Calculated properties

| compound | symmetry | case | functional | distance between the Cu-I neighbours that the load stretches most (at 27.5% tensile strain) [Å] |
|---|---|---|---|---|
| CuI | F-43m, cubic | under [100] uniaxial tensile stress | r2SCAN | 2.739 |